At the optB88-vdW level, a (10-10) slab of Ba2MgF6 (space group No. 164) (film 19.9 angstroms in thickness) (remark: doubtful: it includes the strain energy of another functional's geometry) shows a surface energy σ of 0.89 J/m². According to r2SCAN, a (11-20) slab of LiBaP (space group No. 187) (film 17.5 angstroms in thickness) has a surface energy σ of 0.75 J/m².